DFT (r2SCAN) predicts that intermetallic ScMnIn (Imma, #74) has an energy of formation of -0.28 eV/atom.
DFT (PBE) predicts that TiV (P4/nmm) has an energy of formation of 0.04 eV/atom.
r²SCAN+U+rVV10 gives Co10Ge3O16 (R-3m, #166) an energy of formation of -1.48 eV/atom.
DFT (PBEsol) predicts that Mg3Co8Ni12B6 (magnesium cobalt nickel boride) (Fm-3m, #225) has an energy of formation of -0.25 eV/atom.